PBEsol gives PbRhSc3SiY3 in P-6 (remark: doubtful: the average over energy may be far from the value at the Fermi level itself, and can even change the other way) a density of states within about 0.2 eV of the Fermi level of 1.024 states/eV per atom.
HISS predicts that face-centered cubic Rh (ε_biax = -1% in the (110) plane) has a computed band gap of 0.0 eV. In the lab, unstrained Rh (Fm-3m) shows a band gap of 0 eV (a metal, no gap).
SevenNet-l3i5 (machine-learned potential) predicts that In2Ti2O7 in C2/m has a bulk modulus of 121 GPa.
optB88-vdW predicts that BaPdS2 in Cmcm (ε_biax = -1% in the (001) plane) (remark: doubtful: the gap is so narrow that the bands may be inverted) has a mean electron mass of 0.53 m_e.
M05 predicts that Cs2UO2Cl4 in C2/m (+3% biaxial strain in the (010) plane) has a computed band gap of 5.1 eV.
LDA predicts that Br2ClTi in Amm2 (ε_biax = -0.5% in the (100) plane) has a computed smallest direct gap of 0.198 eV.
r2SCAN+D3(BJ) gives HfSe10Sn4 in P-3m1 (ε_biax = +0.5% in the (0001) plane) a hole mass (harmonic mean over directions) of 0.812 m_e, an energy relative to the unstrained cell of 0.507 meV/atom and a mean in-plane stress, positive in tension of 0.660 GPa.
PBEsol predicts that AlGa3La12 in P4/mmm has an elastic constant C33 of 65.20 GPa, an elastic constant C44 of 29.39 GPa, a Poisson's ratio (Hill average) of 0.285, a longitudinal speed of sound in a polycrystal of 3.299 km/s, a transverse speed of sound in a polycrystal of 1.810 km/s and an elastic Debye temperature of 196.7 K.